bare m-HfO₂(1̄11) surface, surface Hf atom (bonded to 6 O and H; 1.1 Å below the adsorbate-free surface's top heavy atom) beside intact adsorbed B2H6, adsorbed at an areal density of 0.76/nm² by r2SCAN ΔSCF on r2SCAN+rVV10 geometries (remark: its lab check passed, but had no case like this; at best metastable, as a reacted form is lower; less sure for a transition metal in a compound) → ΔBE(Hf 4f7/2) vs. the substrate peak 0.22 eV, Hf 4f7/2 core-level shift excluding final-state screening, relative to the same line of the substrate 0.16 eV, screening component of the substrate-referenced hafnium 4f7/2 binding-energy shift 0.06 eV